Q: What does HSE06 + SOC give for free carriers (electrons) in PtZrGe in Pnma, no. 62?
A: The Seebeck coefficient at 600 K (doping 1e+18 per cm³) is -25 μV/K, the Seebeck coefficient at 600 K (doping 1e+19 per cm³) is -27 μV/K, the Seebeck coefficient at 600 K (doping 1e+20 per cm³) is -40 μV/K and the Seebeck coefficient at 600 K (doping 1e+21 per cm³) is -43 μV/K.

Q: What does r2SCAN + SOC give for free carriers (electrons) in Cu₉SbAs₂S₁₂ in I-42m, no. 121 (remark: The undoped crystal's own electrons and holes change the coefficient by 10 μV/K or more up to 10²⁰ per cm³ at 300 K, up to 10²⁰ at 600 K and up to 10²¹ at 900 K, and the second set's often at heavier doping and lower temperature too. Those values, of which some even have their sign reversed, hang on the overlap, and on giving electrons and holes the same relaxation time. r2SCAN can close a real gap. HSE06 gives these bands a gap of 0.62 eV)?
A: The Seebeck coefficient at 600 K (doping 1e+18 per cm³) is 32 μV/K, the Seebeck coefficient at 600 K (doping 1e+19 per cm³) is 28 μV/K, the Seebeck coefficient at 600 K (doping 1e+20 per cm³) is -11 μV/K and the Seebeck coefficient at 600 K (doping 1e+21 per cm³) is -66 μV/K.

Q: What does HSE06 + SOC give for free carriers (electrons) in ordered Sr₀.₈Ca₀.₂S in I4/mmm, no. 139?
A: The Seebeck coefficient at 600 K (doping 1e+18 per cm³) is -578 μV/K, the Seebeck coefficient at 600 K (doping 1e+19 per cm³) is -381 μV/K, the Seebeck coefficient at 600 K (doping 1e+20 per cm³) is -190 μV/K and the Seebeck coefficient at 600 K (doping 1e+21 per cm³) is -56 μV/K.

Task: estimate the r2SCAN + SOC result for electrons in huntite-type YGa3(BO3)4 in R32.
Answer: Seebeck coefficient at 600 K (doping 1e+18 per cm³) -585 μV/K, Seebeck coefficient at 600 K (doping 1e+19 per cm³) -390 μV/K, Seebeck coefficient at 600 K (doping 1e+20 per cm³) -219 μV/K and Seebeck coefficient at 600 K (doping 1e+21 per cm³) -88 μV/K